Compound  Case  Method  Q_Bader of Zr (ground state) [e]  Final-state Bader charge of Zr, including the core-hole charge [e]
hydroxylated monoclinic ZrO2 (-111) facet with 4.5 μ-OH groups per nm²  surface Zr atom (bonded to 6 O, and to N of the adsorbate; 1.5 Å below the adsorbate-free surface's top heavy atom) beside intact adsorbed trisilylamine, θ = 0.75 nm⁻²  r2SCAN on r2SCAN+rVV10 geometries  2.65  2.70